Calculated properties

Calculations on a Zn atom (bonded to 4 O; 3.81 Å from the defect) at an O vacancy holding one H (charge -1; as H on metal; the missing O was bonded to 1 In and 2 Ga; nearest metals Ga at 1.6 Å, In at 2.3 Å, Ga at 2.6 Å, Zn at 3.5 Å and Ga at 3.5 Å) in amorphous InGaZnO4 of low density (5.53 g/cm³) with r2SCAN (remark: such values missed their lab check; a learned potential made the glass; metals trap two of the electrons, and in HSE06 such forms are almost never as stable as charge +1; includes a lasting rearrangement of the glass) yield a quadrupole coupling C_Q of ⁶⁷Zn of 38.9 MHz and a field-gradient asymmetry η of 0.81.